Simulation summary

| Compound | Space group | Case | Theory | Remark | Result |
|---|---|---|---|---|---|
| CaLaSi2 | Amm2 | - | BLYP | - | calculated VBM–CBM gap 0.00 eV |
| Mn₃Co | Pm-3m | lattice fixed to that of Mn₃Ir | DFT-HSE06 | - | calculated VBM–CBM gap 0.00 eV |
| Bi₂Te₅ | C2/m | - | r2SCAN+D3(BJ) | without LO-TO splitting | ω_max(Γ) 152 cm-1 |
| RuN2 | Pnnm | at 9 GPa | DFT-HSE06 | - | calculated VBM–CBM gap 0.00 eV |
| Sc₂AsPSe₈ | P1 | - | MVS | - | calculated Eg^dir 0.657 eV |
| GaAl2BN4 | I-42m | - | DFT-PBEsol | - | extraordinary minus ordinary refractive index -0.051 |
| SnSi4C5 | I-4 | - | GFN1-xTB (tight binding) | doubtful | me* 0.44 m_0 |
| MgAuCuGa | F-43m | - | SG4 | - | atomic volume 15.2 Å3/atom |
| Na₂PbGeTe₂Se₂ | Fmm2 | - | DFT (LDA) | - | atomic volume 26.3 Å3/atom |
| MoO₂I₂ | C2/c | under 2 GPa | HSEsol+SOC | - | density of states within about 0.2 eV of the Fermi energy 0.096 states/eV per atom |
| L10 AuCu | P4/mmm | -1.6% [001] uniaxial strain | N12 | doubtful | average vF 9.864 10⁵ m/s |
| AgInGeTe₃S | P1 | - | PET-OMat-S (machine-learned potential) | - | ΔEf -0.22 eV/atom |
| LiTaO₂ | P6₃/mmc | - | DFT-PBEsol | - | ΔEf -2.47 eV/atom |
| IrRu₃ | Pm-3m | - | AM05 | - | atomic volume 13.4 Å3/atom |
| Cu2ZnSiTe4 | I-4 | - | DFT-PBEsol | - | ΔEf -0.14 eV/atom |
| HgZn2S3 | Imm2 | - | DFT-HSE06 | - | calculated VBM–CBM gap 2.14 eV |
| Y₂LuAlS₆ | R3 | - | DFT-PBEsol | without LO-TO splitting | ω_max(Γ) 339 cm-1 |
| PtPd | I4₁/amd | - | DFT-r2SCAN | - | ΔEf -0.03 eV/atom |
| L12 Pt₃In | - | - | PET-OMAD-S (machine-learned potential) | - | lowest optical-branch frequency at the BZ center (negative for an imaginary mode) 107.7 cm-1 |
| BaSrMgSb₂ | Cmc2₁ | - | DFT (LDA) | - | calculated Eg^dir 0.762 eV |
| Li₃PSe₃S | Cm | - | rSCAN | doubtful: it includes the strain energy of another functional's geometry | ΔEf -0.93 eV/atom |
| AgIr₇ | P4/mmm | - | DFT-HSE06 | - | lowest optical-branch frequency at the BZ center (negative for an imaginary mode) 52.96 cm-1 |
| AgSnP | R3m | - | DFT-r2SCAN | - | ΔEf 0.05 eV/atom |
| Ca₄PAsI₂ | P2/m | - | DFT-PBEsol | - | atomic volume 29.2 Å3/atom |